* InGaZnO4 (P2/m), P on O's site, with its cations ordered, on the O site with 2 Ga + 2 Zn neighbours at a mean 2.03 Å, net spin 0 μB at charge +1 and 1 μB at charge 0, in a metastable form at charge +1: HISS (remark: one charge is never the lowest (negative U); from an extrapolated curve; such values missed their lab check) lattice relaxation energy in charge state 0, starting from the relaxed structure of charge state +1 2.99 eV
* quartz (SiO2) (#154), interstitial silver atom (Ag_i), net magnetization 1 μB (q = 0), 0 μB (q = -1), metastable geometry for q = -1: HISS (remark: one charge is never the lowest (negative U); such values missed their lab check) lattice relaxation energy in charge state 0, starting from the relaxed structure of charge state -1 1.45 eV, S (q = 0, from the q = -1 geometry) 38, accepting-mode phonon energy ħΩ for charge state 0, along the 0/-1 configuration coordinate 32 meV, lattice relaxation energy in charge state -1, starting from the relaxed structure of charge state 0 1.52 eV, S (q = -1, from the q = 0 geometry) 35, accepting-mode phonon energy ħΩ for charge state -1, along the 0/-1 configuration coordinate 36 meV